Simulation summary

PBEsol on rescaled r2SCAN geometries run on cubic RuTi (Pm-3m, cubic), C at a vacancy trap on the Ru sublattice (remark: not checked against measurements) finished: log10 of the vacancies per host atom needed to trap half of the C (100 °C) = -14.3, log10 of the vacancies per host atom needed to trap half of the C (400 °C) = -8.2, log10 of the vacancies per host atom needed to trap half of the C (800 °C) = -5.4
RPBE on rescaled r2SCAN geometries run on hexagonal titanium diboride (TiB2) (P6/mmm, hexagonal), C at a vacancy trap on the Ti sublattice (remark: not checked against measurements) finished: log10 of the vacancies per host atom needed to trap half of the C (100 °C) = -48.0, log10 of the vacancies per host atom needed to trap half of the C (400 °C) = -27.0, log10 of the vacancies per host atom needed to trap half of the C (800 °C) = -17.2